First-principles data

At the rev-vdW-DF2 level, atomic Cl adsorbed on Si-terminated tetragonal MoSi2(112) precovered with 4.8 Si per nm² (1.24 nm² cell) (remark: an adsorbed state may be short-lived) shows a shortest bond from adsorbate Cl to surface Si of 2.12 Å.

At the r²SCAN+rVV10 level, atomic Cl adsorbed on bare β-Si3N4(10-10) (0.76/nm² coverage) shows a shortest bond from adsorbate Cl to surface Si of 2.04 Å.

At the rev-vdW-DF2 level, atomic chlorine adsorbed on the Si-terminated (111) surface of CoSi2 with 6.3 preadsorbed CH2CHCH2 per nm² (cell cross-section 1.12 nm^2) (remark: the surface itself rearranges; the layer rearranges into a higher form than its reference, and a lower one may exist; the search may have missed a lower arrangement of the layer) shows a shortest bond from adsorbate Cl to surface Si of 2.14 Å.

At the r²SCAN+rVV10 level, HCl adsorbate on an unpassivated Si0.5Ge0.5(100) substrate, p(2×2) buckled-dimer reconstruction (not dissociated, surface concentration 0.82E14 cm-2) (remark: one random arrangement of the alloy; at best metastable, as a reacted form is lower in r2SCAN+rVV10) shows a shortest bond from adsorbate Cl to surface Si of 2.75 Å and a largest change in Cl-H bond length on adsorption of 0.039 Å.

At the r²SCAN+rVV10 level, MoCl5 on Si(100)(2×1) with a single NH2 and a single H on each dimer, the NH2 groups aligned on one side of the row (not dissociated, surface concentration 0.85E14 cm-2) (remark: partly dissociated, with a bond stretched by over 18%; a bond of the surface opens) shows a shortest bond from adsorbate Cl to surface Si of 2.12 Å, a shortest bond from adsorbate Mo to surface H of 1.94 Å, a shortest hydrogen bond (N-H···Cl, from the surface's H to the acceptor) of 2.38 Å and a largest change in Mo-Cl bond length on adsorption of 0.540 Å.

According to rev-vdW-DF2, atomic Cl adsorbed on Si-terminated ZrSi2(021) (axes c < a < b) has a shortest bond from adsorbate Cl to surface Si of 2.20 Å and a shortest bond from adsorbate Cl to surface Zr of 2.68 Å.

At the rev-vdW-DF2 level, SiCl2SiCl3(ads) on IrSi(011) (b < a < c setting) with outermost Si layer (remark: some starts fell apart, so it may be short-lived) shows a shortest bond from adsorbate Cl to surface Si of 2.40 Å, a shortest bond from adsorbate Si to surface Ir of 2.35 Å, a longest Cl-Si bond length within the adsorbate of 2.31 Å and a Si-Si bond length within the adsorbate of 2.40 Å.